DFT (r2SCAN) gives an O atom (bonded to 2 In and 1 Ga; 3.09 Å from the defect) at an O vacancy holding one H (charge +1; as H on metal; the missing O was bonded to 2 In and 1 Ga; nearest metals Ga at 1.8 Å, In at 2.2 Å, In at 3.0 Å, Ga at 3.7 Å and Ga at 3.7 Å) in amorphous InGaZnO4 (remark: such values missed their lab check; a learned potential made the glass) a quadrupole coupling C_Q of ¹⁷O of 4.24 MHz and a field-gradient asymmetry η of 0.08.